Simulation summary

r2SCAN+rVV10 predicts that the reaction Mg-O + H2O → Mg-OH + H-O of one molecule with one Mg-O bond in amorphous phase of MgAl2O4 (at one 2.05 Å bond picked as typical, with the attacked Mg bonded to 5 O, and the leaving O to 3 Al and 1 Mg at angles of 96°, 111° and 114° to the bond, before the molecule comes) (remark: a learned potential made the glass) has a Bader atomic charge Q of the attacked magnesium centre of 1.69 e and an AIM charge on the departing oxygen atom of -1.68 e. r2SCAN+rVV10 gives the reaction Mg-O + HF → Mg-F + H-O of one molecule with one Mg-O bond in amorphous phase of MgSiO3 (at one 2.03 Å bond picked for a low transition state, with the attacked Mg bonded to 5 O, and the leaving O to 1 Si and 2 Mg at angles of 132° and 134° to the bond, before the molecule comes) (remark: a learned potential made the glass) a Bader atomic charge Q of the attacked magnesium centre of 1.71 e and an AIM charge on the departing oxygen atom of -1.64 e.